| formula | system | functional | remark | enthalpy of reaction at 298 K [eV] |
|---|---|---|---|---|
| reaction RuH2(PF3)4(g) + 3 [AlH(CH3)2]2(g) → RuAl6(s) + 4 PF3(g) + 4 H2(g) + 12 CH3(g) | - | ωB97M(2) with measured sublimation enthalpies and rev-vdW-DF2's formation energy of the solid | the same calculation in ωB97M-V missed its lab check | 23.45 |
| reaction Ni(Me-amd)2(g) + 2 AlH(CH3)2(g) → Ni(s) + 2 Al(Me-amd)(CH3)2(g) + H2(g) | Me-amd: N,N'-dimethylacetamidinate | CCSD(T) with measured sublimation enthalpies | - | -4.60 |
| reaction Ru(Me-amd)2(CO)2(g) + 2 H2(g) → Ru(s) + 2 CH3CHNCH3(g) + C2H2(g) + 2 CO(g) + 2 NH3(g) | Me-amd: N,N'-dimethylacetamidinate | ωB97M-V with measured sublimation enthalpies | this method missed its lab check | 2.14 |
| reaction Ru(C6H6)(chd)(g) + SiCl4(g) + H2(g) → RuSi(s) + 2 C6H6(g) + 4 HCl(g) | chd: 1,3-cyclohexadiene | CCSD(T) with measured sublimation enthalpies and rev-vdW-DF2's formation energy of the solid | - | 0.83 |